First-principles data

Compound, Space group, Functional, Result
Sr4ZnSi3, Pmm2, r²SCAN, mean Bader charge (Sr) 1.30 e; mean Bader charge (Zn) -0.99 e; mean Bader charge (Si) -1.40 e
ordered Mg0.5Zn0.5Ga3, "P4/mmm, tetragonal", r²SCAN, interband ε2 (3 eV) 14; interband ε2 (5 eV) 3.1